First-principles data

ordered BeTe₀.₈S₀.₂ [I4̄]
functional: r2SCAN+rVV10
bulk modulus: 67 GPa

Ni3PdZn4 [I4/mmm]
functional: r²SCAN
bulk modulus: 168 GPa

V7Fe17Ga4Al4 [I4/mmm]
functional: r²SCAN
bulk modulus: 151 GPa

B2 CoHf [Pm3̄m]
functional: GGA-PBEsol
bulk modulus: 153 GPa